First-principles data

formula & space group & method & calculated minimum direct band gap (G0W0+SOC) [eV] & calculated energy difference between the lowest direct and fundamental quasiparticle gaps (G₀W₀ including spin–orbit coupling) [eV] \\
\hline
ordered CdGeAs1.5P0.5 & C2, No. 5 & G0W0@r2SCAN (with r2SCAN's spin-orbit coupling added) & 0.64 & 0.00 \\
LiNbO2 & P63/mmc & G0W0@r2SCAN (with r2SCAN's spin-orbit coupling added) & 2.38 & 0.00 \\
AgMgGaTe3 & Cm, No. 8 & G0W0@r2SCAN (with r2SCAN's spin-orbit coupling added) & 1.19 & 0.00 \\
Sr3Zr2O7 & Cmc21, No. 36 & G0W0@r2SCAN (with r2SCAN's spin-orbit coupling added) & 6.02 & 0.01 \\